Computed values

| Compound | Symmetry | Case | Theory | Remark | Largest local magnetic moment (spin contribution) [μB] |
|---|---|---|---|---|---|
| trigonal AlAs2Ga2P | P3m1 | neutral Ga-site vacancy (site 1 of 4), supercell size: 48 atoms | DFT (LDA) | - | 0.167 |
| trigonal BaNiO2 | P3121 | - | OFR2 | - | 1.485 |
| rhombohedral AlCr3Mn2S8 | R-3m | - | DFT-r2SCAN | - | 4.270 |
| EuH2C2O6 | Amm2 | - | GAM | - | 6.274 |
| MnNiF6 | R-3 | (11-20) surface, 7.4 Å film | DFT-r2SCAN | - | 2.784 |
| (10-10) trigonal Br6Cs2MnSr surface | P-3m1 | 13.3 Å thick film | DFT-PBEsol | - | 4.470 |
| (110) monoclinic Ca2O8Ru3 surface | C2/m | 9.9 Å thick film | DFT-HSE06 | - | 1.331 |
| rhombohedral Fr4P2Zn | R-3m | neutral Zn-site vacancy, supercell size: 28 atoms | r²SCAN+D3(BJ) | doubtful: differences from other cells or methods may come from unequal k-meshes, smearings or other settings | 0.750 |
| CrSCl | P3m1 | sheet, 2 layers | HLE17 | - | 3.424 |
| (010) triclinic Cu3Nb2O8 surface | P-1 | 4.8 Å thick film | DFT-HSE06 | not the ground state | 0.751 |
| (100) triclinic AgO6V2 surface | P-1 | 13.8 Å thick film | PBEsol+U | - | 0.394 |
| trigonal BaMnO8S2 | P321 | - | DFT-PBEsol | - | 4.335 |
| TaNi7 | Fm-3m | neutral Ni-on-Ta antisite, 32-atom cell | DFT-r2SCAN | - | 0.958 |
| Cu2NiO3 | Pmmn | - | DFT-HSE06 | not the ground state | 1.737 |
| RbCuMnS2 | I-4m2 | - | HSEsol | - | 4.397 |
| rhombohedral Mg3MoO6 | R-3 | neutral Mg self-interstitial, supercell size: 40 atoms | DFT-r2SCAN | doubtful: differences from other cells or methods may come from unequal k-meshes, smearings or other settings | 0.559 |